DFT results

Q: What does optB88-vdW//r2SCAN+rVV10 give for the reaction OH* + toluidine → C7H8N* + H2O (toluidine = p-toluidine) on SiOCH model surface of methylated a-SiO2 (2.8 Si-CH3/nm², 1.4 OH/nm²) (1.45 nm² cell) (remark: not checked against measurements; one patch of a glass that a learned potential made; the slab may have a lower form)?
A: The reaction energy (from the separated reactants to the adsorbed products) is -0.34 eV, the reaction energy (from the separated reactants to the separated products) is 0.01 eV and the desorption energy of the gaseous product is 0.36 eV.

Q: What does r2SCAN+rVV10 give for the reaction HfCp(NMe2)3 → C11H22HfN3* + H* (by C-H scission; HfCp(NMe2)3 = (cyclopentadienyl)tris(dimethylamido)hafnium) at a full inhibitor layer of methanesulfonic acid (bound by MeSO3H → CH3SO3* + ½ H2; 5.7 per nm²) on pristine Ru(0001) (1.57 nm² cell) (remark: an inhibitor lifts off the surface, over an unknown barrier; includes a rearrangement of the surface; the inhibitors move aside, over an unknown barrier)?
A: The Bader charge of the reacting Ru atom at the transition state is 0.04 e, the Bader charge of the reacting C atom at the transition state is 0.54 e and the Bader charge of the reacting H atom at the transition state is -0.08 e.

Q: What does DFT-r2SCAN give for a Zn atom (bonded to 3 O; 3.51 Å from the defect) at an O vacancy (charge 0; the missing O was bonded to 2 In and 1 Zn; nearest metals Zn at 1.7 Å, In at 1.8 Å, In at 2.2 Å, Zn at 2.7 Å and Zn at 3.1 Å) in am-InGaZnO4 (remark: not checked against measurements; a learned potential made the glass; with the core hole its sign may differ)?
A: The initial-state Zn 1s binding-energy shift (relative to its element's mean in the defect-free film) is 0.83 eV and the initial-state Zn 1s binding-energy shift (relative to the same atom without the defect) is 0.03 eV.

Q: What does DFT-HSE06 give for O-site N in ferroelectric orthorhombic hafnium oxide (in its lowest form at each charge) (remark: not checked against measurements)?
A: The lowest principal value of the elastic dipole (positive if it expands the crystal) (charge -1, Fermi level at the valence band top) is 0.6 eV, the middle principal value of the elastic dipole (positive if it expands the crystal) (charge -1, Fermi level at the valence band top) is 5.2 eV and the highest principal value of the elastic dipole (positive if it expands the crystal) (charge -1, Fermi level at the valence band top) is 5.7 eV.